Calculated properties

Crystal, Symmetry, Theory, Remark, ω_max(Γ) [cm⁻¹]
tungsten triselenide (WSe3), "P-421m, tetragonal", PET-MAD-S 1.6 (machine-learned potential), without LO-TO splitting, 357